Computed values

Calculations on a Ga atom (neighbours O at 1.84, 1.85, 1.90, 1.94 and 2.03 Å; nearest metal Zn at 2.98 Å; 2.53 Å from the defect) at interstitial H (charge +1; as a hydroxyl; nearest metals Zn at 2.4 Å, Ga at 2.5 Å, Ga at 2.5 Å, In at 2.7 Å and In at 2.8 Å) in amorphous oxide with a metal composition of In:Ga:Zn = 1:4:1 with LAK on r2SCAN geometries (remark: such values missed their lab check; a learned potential made the glass) yield a NQCC C_Q for Ga-71 of 16.9 MHz and an asymmetry parameter η of the electric field gradient tensor of 0.20.

With DFT-r2SCAN, we obtain for a Ga atom (bonded to 4 O; 4.00 Å from the defect) at an O vacancy (charge +2; the missing O was bonded to 2 In and 1 Ga; nearest metals In at 2.3 Å, Ga at 2.3 Å, In at 2.4 Å, Ga at 3.2 Å and In at 3.4 Å) in amorphous InGaO_x (In/Ga = 3/1) (remark: such values missed their lab check; a learned potential made the glass; includes a lasting rearrangement of the glass) a NQCC C_Q for Ga-71 of 20.6 MHz and an asymmetry parameter η of the electric field gradient tensor of 0.68.

Calculations on a Ga atom (bonded to 4 O at 1.80 to 1.89 Å) in amorphous oxide with a metal composition of In:Ga:Zn = 1:3:2 (quenched, defect-free, sample ID 6) with HSE06 on r2SCAN geometries (remark: such values missed their lab check; a learned potential made the glass) yield a NQCC C_Q for Ga-71 of -17.8 MHz.

Calculations on a Ga atom (bonded to 4 O; 3.80 Å from the defect) at an O vacancy holding one H (charge +1; as H on metal; the missing O was bonded to 3 Ga; nearest metals Ga at 1.6 Å, Ga at 1.9 Å, Ga at 3.0 Å, Ga at 3.2 Å and Ga at 3.6 Å) in amorphous Ga-Zn oxide (Ga:Zn = 5:1) with HSE06 on r2SCAN geometries (remark: such values missed their lab check; a learned potential made the glass; includes a lasting rearrangement of the glass) yield a NQCC C_Q for Ga-71 of -18.6 MHz.

Calculations on a Ga atom (bonded to 4 O; 3.76 Å from the defect) at an O vacancy with one H 3.0 Å away (charge +1; as H on metal; the missing O was bonded to 2 In and 2 Ga; the metals nearest to the vacant site are In at 2.2 Å, Ga at 2.4 Å, Ga at 2.4 Å, In at 2.8 Å and Ga at 3.4 Å) in amorphous In-Ga oxide (In:Ga = 1:1) with DFT-r2SCAN (remark: such values missed their lab check; a learned potential made the glass; the sign means little, as η is near 1) yield a NQCC C_Q for Ga-71 of 26.7 MHz and an asymmetry parameter η of the electric field gradient tensor of 0.91.

With HSE06 on r2SCAN geometries, we obtain for a Ga atom (bonded to 4 O; 3.67 Å from the defect) at an O vacancy with one H 2.9 Å away (charge -1; as H on metal; the missing O was bonded to 1 Ga and 3 Zn; the metals nearest to the vacant site are Zn at 1.7 Å, Ga at 1.7 Å, Zn at 1.7 Å, Zn at 2.6 Å and Zn at 2.9 Å) in amorphous oxide with a metal composition of In:Ga:Zn = 1:3:6 (remark: such values missed their lab check; a learned potential made the glass; metals trap two of the electrons, and in HSE06 such forms are almost never as stable as charge +1) a NQCC C_Q for Ga-71 of 24.3 MHz.

With LAK on r2SCAN geometries, we obtain for a Ga atom (bonded to 4 O; 3.53 Å from the defect) at an O vacancy with one H 2.3 Å away (charge -1; as H on metal; the missing O was bonded to 3 Ga; the metals nearest to the vacant site are Ga at 1.0 Å, Ga at 1.7 Å, Ga at 3.0 Å, Ga at 3.5 Å and Ga at 3.6 Å) in glassy Ga₂O₃ (remark: such values missed their lab check; a learned potential made the glass; metals trap two of the electrons; includes a lasting rearrangement of the glass) a NQCC C_Q for Ga-71 of 11.5 MHz.

Calculations on a Ga atom (bonded to 5 O; 3.13 Å from the defect) at interstitial H (charge +1; as a hydroxyl; nearest metals Ga at 2.5 Å, In at 2.7 Å, In at 2.8 Å, Ga at 3.1 Å and In at 3.1 Å) in amorphous In-Ga oxide (In:Ga = 2:1) with HSE06 on r2SCAN geometries (remark: such values missed their lab check; a learned potential made the glass; includes a lasting rearrangement of the glass) yield a NQCC C_Q for Ga-71 of 12.8 MHz.

Calculations on a Ga atom (bonded to 4 O; to 5 O without the defect; 3.36 Å from the defect) at an O vacancy (charge 0; the missing O was bonded to 3 Ga; nearest metals Ga at 1.5 Å, Ga at 1.6 Å, Ga at 2.6 Å, In at 3.1 Å and Ga at 3.4 Å) in amorphous InGaO_x (In/Ga = 1/2) with LAK on r2SCAN geometries (remark: such values missed their lab check; a learned potential made the glass) yield a NQCC C_Q for Ga-71 of 14.9 MHz.

With HSE06 on r2SCAN geometries, we obtain for a Ga atom (bonded to 4 O at 1.81 to 1.95 Å) (the higher in coupling of 2 such) in amorphous oxide with a metal composition of In:Ga:Zn = 2:1:1 (quenched, defect-free, sample ID 8) (remark: such values missed their lab check; a learned potential made the glass) a NQCC C_Q for Ga-71 of 23.6 MHz.

Calculations on a Ga atom (bonded to 4 O at 1.81 to 1.93 Å) in amorphous InGaO_x (In/Ga = 1/5) (quenched, defect-free, sample ID 3) with HSE06 on r2SCAN geometries (remark: such values missed their lab check; a learned potential made the glass) yield a NQCC C_Q for Ga-71 of -24.9 MHz.

Calculations on a Ga atom (bonded to 4 O; 3.03 Å from the defect) at an O vacancy holding two H (charge 0; as two H on metals; the missing O was bonded to 2 In, 1 Ga and 1 Zn; nearest metals In at 2.0 Å, Ga at 2.3 Å, Zn at 2.6 Å, In at 2.6 Å and Zn at 3.5 Å) in low-density a-InGaZnO₄ (ρ = 4.75 g/cm³) with DFT-r2SCAN (remark: such values missed their lab check; a learned potential made the glass; includes a lasting rearrangement of the glass) yield a NQCC C_Q for Ga-71 of -19.3 MHz and an asymmetry parameter η of the electric field gradient tensor of 0.32.

Calculations on a Ga atom (bonded to 4 O at 1.84 to 1.87 Å) (the higher in coupling of 2 such) in amorphous GaZnO_x (Ga/Zn = 1/1) (quenched, defect-free, sample ID 6) with DFT-r2SCAN (remark: such values missed their lab check; a learned potential made the glass) yield a NQCC C_Q for Ga-71 of -4.2 MHz and an asymmetry parameter η of the electric field gradient tensor of 0.67.

With HSE06 on r2SCAN geometries, we obtain for a Ga atom (neighbours O at 1.83, 1.85 and 1.90 Å; H at 1.65 Å; nearest metal Ga at 3.09 Å; 1.65 Å from the defect) at an O vacancy holding one H (charge +1; as H on metal; the missing O was bonded to 1 Ga and 2 Zn; nearest metals Ga at 1.8 Å, Zn at 1.9 Å, Zn at 2.4 Å, Zn at 3.3 Å and Zn at 3.6 Å) in amorphous Ga-Zn oxide (Ga:Zn = 1:5) (remark: such values missed their lab check; a learned potential made the glass) a NQCC C_Q for Ga-71 of -8.3 MHz and an asymmetry parameter η of the electric field gradient tensor of 0.84.

Calculations on a Ga atom (bonded to 5 O at 1.91 to 2.00 Å) in amorphous oxide with a metal composition of In:Ga:Zn = 2:1:2 (quenched, defect-free, sample ID 7) with HSE06 on r2SCAN geometries (remark: such values missed their lab check; a learned potential made the glass) yield a NQCC C_Q for Ga-71 of 17.3 MHz.

Calculations on a Ga atom (bonded to 4 O; 3.08 Å from the defect) at an O vacancy holding two H (charge 0; as two H on metals; the missing O was bonded to 2 In and 2 Ga; nearest metals Ga at 2.2 Å, In at 2.3 Å, In at 2.4 Å, Ga at 2.5 Å and In at 3.4 Å) in amorphous oxide with a metal composition of In:Ga:Zn = 2:3:1 with DFT-r2SCAN (remark: such values missed their lab check; a learned potential made the glass) yield a NQCC C_Q for Ga-71 of 13.0 MHz and an asymmetry parameter η of the electric field gradient tensor of 0.77.

With DFT-r2SCAN, we obtain for a Ga atom (bonded to 4 O at 1.82 to 1.88 Å) (the lower in coupling of 2 such) in amorphous oxide with a metal composition of In:Ga:Zn = 1:2:1 (quenched, defect-free, sample ID 8) (remark: such values missed their lab check; a learned potential made the glass) a NQCC C_Q for Ga-71 of 13.1 MHz and an asymmetry parameter η of the electric field gradient tensor of 0.36.

Calculations on a Ga atom (bonded to 4 O at 1.81 to 1.88 Å) in amorphous GaZnO_x (Ga/Zn = 2/1) (quenched, defect-free, sample ID 7) with HSE06 on r2SCAN geometries (remark: such values missed their lab check; a learned potential made the glass) yield a NQCC C_Q for Ga-71 of 8.3 MHz.

Calculations on a Ga atom (bonded to 4 O; 3.86 Å from the defect) at interstitial H (charge +1; as a hydroxyl; nearest metals Zn at 2.4 Å, Ga at 2.5 Å, In at 2.7 Å, In at 2.7 Å and In at 3.0 Å) in amorphous oxide with a metal composition of In:Ga:Zn = 5:1:6 with DFT-r2SCAN (remark: such values missed their lab check; a learned potential made the glass; includes a lasting rearrangement of the glass) yield a NQCC C_Q for Ga-71 of 19.8 MHz and an asymmetry parameter η of the electric field gradient tensor of 0.76.

Calculations on a Ga atom (bonded to 4 O at 1.83 to 1.94 Å) in amorphous In-Ga-Zn oxide (In:Ga:Zn = 2:1:3) (defect-free, quenched sample 5) with HSE06 on r2SCAN geometries (remark: such values missed their lab check; a learned potential made the glass) yield a NQCC C_Q for Ga-71 of 17.8 MHz.

Calculations on a Ga atom (bonded to 4 O; 2.44 Å from the defect) at an O vacancy with one H 2.2 Å away (charge -1; as H on metal; the missing O was bonded to 2 In and 2 Ga; the metals nearest to the vacant site are In at 1.5 Å, Zn at 1.7 Å, In at 2.3 Å, Ga at 2.8 Å and Ga at 3.7 Å) in amorphous oxide with a metal composition of In:Ga:Zn = 4:2:3 with DFT-r2SCAN (remark: such values missed their lab check; a learned potential made the glass; metals trap two of the electrons, and in HSE06 such forms are almost never as stable as charge +1) yield a NQCC C_Q for Ga-71 of 19.6 MHz and an asymmetry parameter η of the electric field gradient tensor of 0.25.

Calculations on a Ga atom (bonded to 4 O; 2.38 Å from the defect) at interstitial H (charge -1; as H on metal; nearest metals Ga at 1.7 Å, Zn at 1.7 Å, Ga at 2.4 Å, In at 2.9 Å and In at 2.9 Å) in amorphous oxide with a metal composition of In:Ga:Zn = 3:2:1 with DFT-r2SCAN (remark: such values missed their lab check; a learned potential made the glass; usually not the lowest form at this charge) yield a NQCC C_Q for Ga-71 of 19.4 MHz and an asymmetry parameter η of the electric field gradient tensor of 0.30.